| formula | system | theory | ZPE correction to the activation energy from the adsorbed state [eV] |
|---|---|---|---|
| hydroxylated (0001) surface of α-quartz SiO2 with 9.7 geminal silanol groups nm⁻² | etch step (*O)2Si(OH)2 + HF(g) + NH3(g) → (*O)SiF(OH)2 + *OH + NH3(g) (HF breaking the Si-O back bond, with NH3 as the proton's relay), surface unit cell of 1.44 nm² | r2SCAN+rVV10 | 0.07 |